LAK on r²SCAN geometries run on InGaZnO4 (amorphous), O atom (bonded to 2 In, 1 Ga and 1 Zn; 3.08 Å from the defect) at an O vacancy holding two H (charge +2; as one H on metal and a hydroxyl; the missing O was bonded to 2 Ga and 1 Zn; nearest metals Ga at 1.8 Å, Ga at 1.9 Å, Zn at 2.5 Å, Zn at 3.9 Å and Ga at 3.9 Å) (remark: such values missed their lab check; a learned potential made the glass) finished: NQCC C_Q for ¹⁷O = 2.59 MHz
DFT (r2SCAN) run on amorphous indium-zinc oxide (1:1 In:Zn), O atom (bonded to 3 In and 1 Zn; 3.02 Å from the defect) at interstitial H (charge -1; as H on metal; nearest metals Zn at 1.6 Å, In at 2.1 Å, In at 2.3 Å, Zn at 2.6 Å and Zn at 3.1 Å) (remark: such values missed their lab check; a learned potential made the glass; usually not the lowest form at this charge; includes a lasting rearrangement of the glass) finished: NQCC C_Q for ¹⁷O = 1.94 MHz, EFG asymmetry parameter η = 0.79